First-principles data

## OCH₃-functionalized α-cristobalite SiO₂(101) (4.9 groups nm⁻²), reaction OMe* + RuO4 → RuO4(OMe)* (bound by one of its O in the place of that OMe), 1.63 nm² surface unit cell
r2SCAN+rVV10 results
remark: this method missed its lab check on barriers
activation energy from the adsorbed state: 1.20 eV
E_TS relative to the separated reactants: 0.69 eV

## amorphous HfO₂ with 6.7 OH per square nanometre, following O-H* + MoOF₄ → O-MoOF₃* + HF, reaction MoOF3* + H2 → MoHOF2* + HF, 1.19 nm² surface unit cell
rev-vdW-DF2//r2SCAN+rVV10 results
remark: not checked against measurements; an unconfirmed saddle; one patch of a glass that a learned potential made; the precursor's own reaction is doubtful
activation energy from the adsorbed state: 0.98 eV
E_TS relative to the separated reactants: 0.91 eV

## (111) face of TiN with a complete fluorine adlayer in the bulk-continuation nitrogen sites, reaction F* + Hf(NMe2)4 → NMe2* + HfF(NMe2)3 (Hf(NMe2)4 = tetrakis(dimethylamido)hafnium), 0.93 nm² surface unit cell
r2SCAN+rVV10 results
remark: this method missed its lab check on barriers; crowded by its periodic images; the saddle may be that of another motion
activation energy from the adsorbed state: 1.51 eV
E_TS relative to the separated reactants: 0.80 eV